First-principles data

HfZrNiP(010) slab in P21/m, No. 11, film 5.4 angstroms in thickness
functional: PBE
specific surface energy: 2.06 J/m^2

Hf2TiCN2(001) slab in I4/mmm, No. 139, film 13.7 angstroms in thickness
functional: PET-OMat-S (machine-learned potential)
specific surface energy: 0.75 J/m^2